Calculated properties

Hf₂VNbN₄ (space group P3m1, No. 156) by PBEsol → elastic stiffness coefficient c33 587.7 GPa, elastic stiffness coefficient c44 116.0 GPa, Hill-averaged Poisson ratio 0.276, longitudinal acoustic velocity (polycrystalline average) 6.779 km s⁻¹, shear sound speed (polycrystalline) 3.772 km s⁻¹, Debye temperature from elastic wave velocities 572.3 K
ordered Ta₂Si₀.₂₅Ge₀.₇₅ (space group P422, No. 89) by PBEsol → elastic stiffness coefficient c33 304.7 GPa, elastic stiffness coefficient c44 126.8 GPa, Hill-averaged Poisson ratio 0.295, longitudinal acoustic velocity (polycrystalline average) 4.980 km s⁻¹, shear sound speed (polycrystalline) 2.683 km s⁻¹, Debye temperature from elastic wave velocities 351.5 K